First-principles data

ZnGaInO4 (space group #10), F_i–N_O center, an ordered alloy by PBE0 (remark: N_O–F_i(0) can rearrange into a lower defect; the host may rearrange around N_O–F_i(0); N_O–F_i can rearrange into a lower defect; F_i can rearrange into a lower defect) => pair binding energy for N_O⁰ + F_i⁰ → (N_O-F_i)⁰ (positive if bound) 1.31 eV